Within MACE-MPA-0 (machine-learned potential), CaSc2Zn9 (space group C2/m) is found to have a lowest optical-branch frequency at the BZ center (negative for an imaginary mode) of 67.74 cm-1.
The (0001) surface of SnGe (space group P63/mmc) (14.1 Å film, hydrogen-capped) was studied in GGA-PBEsol, where its electronic DOS in a window of about ±0.2 eV centered on the Fermi energy equals 0.026 states/eV per atom and its γ (relative to bulk and molecular H2) equals 0.416 J/m².
Within HISS, a (100) surface slab of Ni2Si (about 8 Å thick, with Co for the outermost Ni) is found to have a calculated E_gap of 0.0 eV.
A N substitutional on O (3-fold site) in CaH2PbO2Br2 (space group Cm) (1 in 8) was studied in LDA, where its net μ_spin per cell equals 1 μ_B and its maximum local spin moment equals 0.493 μ_B.
Within vdW-DF2, ordered Sn0.125Ge0.75Si0.125 (space group Cm) is found to have an electronic DOS in a window of about ±0.4 eV centered on the Fermi energy of 0.058 states/eV per atom.
A neutral H interstitial in Si9C (space group I-4) (30-atom cell, Si-rich) was studied in LAK (remark: doubtful: it includes the strain energy of another functional's geometry), where its ΔEf equals 2.0 eV.
Within LDA, a Zr substitutional on Pb (6-fold site) in minium (Pb3O4) (1 in 12) (remark: doubtful: it includes the strain energy of another functional's geometry) is found to have a substitution energy E_sub of -7.7 eV.
Y8CTe4Se3 (space group R-3m) was studied in r²SCAN, where its a equals 8.252 angstrom and its cell parameter along the c axis equals 20.93 angstrom.
The (10-10) facet of Y3Rh2NiIn3 (space group P-62m) (6.4 Å film) was studied in r²SCAN, where its average nearest-neighbor distance equals 2.732 angstrom, its slab thickness between the outermost nuclei equals 4.944 angstrom and its shortest interatomic contact equals 2.620 angstrom.
Within GGA-PBEsol, Cl substituting for Br in a sheet of ZrS2Br2 (6.25% Cl) (remark: doubtful: the result may have an error that comes from the set-up or the analysis) is found to have a conduction band minimum below the vacuum level of 4.6 eV.
Within HSE06, a neutral Al vacancy (next to 3 As and 1 Sb) in Ga2AlAs2Sb (space group Pm) (24-atom cell, from the pure elements) (remark: doubtful: it includes the strain energy of another functional's geometry) is found to have a ΔEf of 4.0 eV.
A C substitutional on Si in Ca3SiO (space group Imma) (1 in 6) was studied in HSE06, where its substitution energy E_sub equals 3.7 eV.
Co2Al3Si (space group Fd-3m) was studied in BEEF-vdW, where its electronic DOS in a window of about ±0.4 eV centered on the Fermi energy equals 0.358 states/eV per atom.
Within rVV10, MoRu6Co3 (space group P3m1) is found to have an electronic DOS in a window of about ±0.4 eV centered on the Fermi energy of 1.052 states/eV per atom, a spin polarisation of the electronic states near the Fermi level of -7.68 % and a maximum local spin moment of 1.347 μ_B.
ScCuSe2 (space group P3m1) was studied in r²SCAN, where its Hill-averaged shear modulus GH equals 32.10 GPa, its E_VRH equals 84.45 GPa, its elastic stiffness coefficient c11 equals 129.7 GPa, its elastic stiffness coefficient c12 equals 53.81 GPa, its elastic stiffness coefficient c13 equals 48.58 GPa and its elastic stiffness coefficient c33 equals 124.8 GPa.
Within HSE06, the (1 1 1) facet of CdO (space group Pm-3n) (7.2 Å film) is found to have a surface energy σ of 0.6 J/m². Experimentally, CdO (Fm-3m) has a mean surface energy of 0.5 J/m² (rough surface enthalpy from heat of dissolution of powder, heat of solution calorimetry).
The (0 0 1) facet of avogadrite (KBF4) (space group Pnma) (10.5 Å film) was studied in GGA-PBEsol, where its conduction band minimum below the vacuum level equals 1.2 eV.
Zn substituting for Ag in AgC2N2H4S (space group P-1) (1 in 6) was studied in HISS, where its calculated widest DOS gap near the Fermi level EF equals 2.790 eV, its calculated energy gap between occupied and unoccupied states equals 1.507 eV, its net μ_spin per cell equals 1 μ_B and its maximum local spin moment equals 0.112 μ_B.
A neutral Se vacancy (site 1 of 4) in Mg3Al2Se6 (space group R3) (33-atom cell, from the pure elements) was studied in HSE06 (remark: doubtful: it includes the strain energy of another functional's geometry), where its ΔEf equals 4.0 eV.
Within GGA-PBEsol, the (1 1 0) facet of Mn2As (space group F-43m) (7.7 Å film) (remark: doubtful) is found to have a total magnetic moment per atom of 0.3 Bohr magnetons per atom.
Within r²SCAN+rVV10, a neutral Ba vacancy (14-fold site) in Ba5Pt2In (space group Fmmm) (32-atom cell, from the pure elements) is found to have a ΔEf of 0.6 eV.
Within HISS, IrF4 (space group Fdd2) is found to have a maximum local spin moment of 0.600 μ_B.
Within GGA-PBEsol, the (1 1 0) facet of LaYAg2 (space group P4/mmm) (7.7 Å film) is found to have a surface energy σ of 1.0 J/m².
A Mg substitutional on Ni in hexagonal perovskite BaNiO3 (1 in 6) was studied in r²SCAN+rVV10, where its substitution energy E_sub equals -0.1 eV.
Within optB88-vdW, a neutral native B interstitial in La3Rh9B2Ge (space group P-3m1) (30-atom cell, from the pure elements) (remark: doubtful: it includes the strain energy of another functional's geometry) is found to have a ΔEf of 0.8 eV.
Within LDA, Li4MgCdCo2N4 (space group Pm) (remark: not the ground state) is found to have an E_f of -0.4 eV atom⁻¹.
ScTe (space group Cmcm) was studied in GGA-PBEsol, where its electronic DOS in a window of about ±0.4 eV centered on the Fermi energy equals 0.614 states/eV per atom.
Within r²SCAN+rVV10, an ultrathin sheet of SnAt2 (space group P63mc) (2 layers) is found to have an ionisation energy of 5.5 eV.
Ta5Mo (space group C2/m) was studied in EAM (force field), where its bulk elastic modulus equals 201 GPa.
Within HSE06, MnSn2 (space group I4/mcm) (remark: doubtful) is found to have a net μ_spin per cell of 26.94 μ_B.
The (1 1 0) facet of IrRhAl2 (space group Fm-3m) (8.4 Å film) was studied in HSE06, where its calculated E_gap equals 0.0 eV.
Within r²SCAN, the (1 0 0) facet of CuAsTe3 (space group Cmc21) (8.5 Å film) is found to have a conduction band minimum below the vacuum level of 4.3 eV.